wurtzite GaN [P63mc], N on Ga's site, charge +1, spin 1/2, about C3v symmetry / r²SCAN on HSE06 geometries / net spin on all the Ga atoms 0.08 electrons / net spin on all the N atoms 0.92 electrons
ZnGaInO$_4$ [P2/m], indium-site vacancy, Ga/Zn row ordering, q = 0, S = 1/2, In site (6 × O, mean distance 2.19 Å), ~C1 symmetry / PBEsol on HSE06 geometries (remark: the state is in doubt) / net spin on all the Ga atoms 0.00 electrons / net spin on all the In atoms 0.00 electrons / net spin on all the O atoms 0.99 electrons / net spin on all the Zn atoms 0.01 electrons
beta-Ga$_2$O$_3$ [C2/m], manganese incorporated on the gallium sublattice, spin-2 defect with charge 0, at the gallium site surrounded by 6 oxygen atoms at an average of 2.00 Å, symmetry close to C1 / HSE06 / net spin on all the Ga atoms 0.03 electrons / net spin on all the Mn atoms 3.77 electrons / net spin on all the O atoms 0.19 electrons